crystal & case & functional & remark & nuclear quadrupole coupling constant C_Q of ¹⁷O [MHz] \\
\hline
InGaZnO4 (amorphous) & O atom (bonded to 2 Ga and 1 Zn; 2.81 Å from the defect) at interstitial H (charge -1; as H on metal; nearest metals Zn at 1.6 Å, Ga at 1.7 Å, Zn at 3.0 Å, Zn at 3.2 Å and Ga at 3.3 Å) & LAK on r²SCAN geometries & such values missed their lab check; a learned potential made the glass; usually not the lowest form at this charge & 4.90 \\